Calculated properties

formula; space group; functional; result
Ti4Nb2Zn3C3; C2/c; r²SCAN; "number of electrons in occupied 3d states per Ti atom 2.9; occupied Ti 3d band center relative to the Fermi level -2.27 eV; number of electrons in occupied 4d states per Nb atom 4.2; occupied Nb 4d band center relative to the Fermi level -2.70 eV; number of electrons in occupied 3d states per Zn atom 9.9; occupied Zn 3d band center relative to the Fermi level -6.97 eV"
tetragonal Ag2ZrSn; P4/mmm, no. 123; r²SCAN; "number of electrons in occupied 5p states per Sn atom 3.0; occupied Sn 5p band center relative to the Fermi level -2.88 eV"
orthorhombic MgP2; Pna2_1, no. 33; r²SCAN; "number of electrons in occupied 3p states per P atom 3.9; band center ε_3p − E_VBM of occupied P states -2.95 eV"
monoclinic Nb2CoAs; P2_1/m, no. 11; r²SCAN; "number of electrons in occupied 4p states per As atom 3.6; occupied As 4p band center relative to the Fermi level -4.93 eV"
Y2TaRu5B2; P4/mbm; r²SCAN; "number of electrons in occupied 4d states per Y atom 2.1; occupied Y 4d band center relative to the Fermi level -2.44 eV; number of electrons in occupied 5d states per Ta atom 3.7; occupied Ta 5d band center relative to the Fermi level -2.60 eV; number of electrons in occupied 4d states per Ru atom 7.3; occupied Ru 4d band center relative to the Fermi level -2.27 eV"
Ca3Ge3V2O12; P-1; r²SCAN+U; "number of electrons in occupied 2p states per O atom 5.1; band center ε_2p − E_VBM of occupied O states -4.07 eV"
triclinic SbClF8; P-1, no. 2; r²SCAN+rVV10; "number of electrons in occupied 5s states per Sb atom 0.6; band center ε_5s − E_VBM of occupied Sb states -7.01 eV; number of electrons in occupied 5p states per Sb atom 0.8; band center ε_5p − E_VBM of occupied Sb states -3.84 eV; number of electrons in occupied 3p states per Cl atom 3.4; band center ε_3p − E_VBM of occupied Cl states -4.47 eV"
monoclinic Y3Ti3O8Se2; P2_1/m, no. 11; r²SCAN+U; "number of electrons in occupied 4p states per Se atom 4.8; band center ε_4p − E_VBM of occupied Se states -2.08 eV"
Mn2AtCl3; P-3m1; r²SCAN+U+rVV10; "number of electrons in occupied 3d states per Mn atom 5.2; band center ε_3d − E_VBM of occupied Mn states -3.73 eV; number of electrons in occupied 6p states per At atom 5.4; band center ε_6p − E_VBM of occupied At states -1.47 eV; number of electrons in occupied 3p states per Cl atom 5.6; band center ε_3p − E_VBM of occupied Cl states -3.49 eV"
Ba2Ag5In3; Ibam; r²SCAN; "number of electrons in occupied 5p states per In atom 2.7; occupied In 5p band center relative to the Fermi level -2.14 eV"
monoclinic ordered Ga0.5Al0.5S; C2/c, no. 15; r²SCAN+rVV10; "number of electrons in occupied 4s states per Ga atom 1.9; band center ε_4s − E_VBM of occupied Ga states -3.37 eV; number of electrons in occupied 4p states per Ga atom 1.0; number of electrons in occupied 3p states per Al atom 1.6; number of electrons in occupied 3p states per S atom 4.7; band center ε_3p − E_VBM of occupied S states -3.03 eV"
tetragonal ordered IrIn0.2Ga0.8; P4/mmm, no. 123; r²SCAN; "number of electrons in occupied 5d states per Ir atom 8.1; occupied Ir 5d band center relative to the Fermi level -3.29 eV; number of electrons in occupied 5s states per In atom 0.9; occupied In 5s band center relative to the Fermi level -7.35 eV; number of electrons in occupied 5p states per In atom 2.1; occupied In 5p band center relative to the Fermi level -4.71 eV"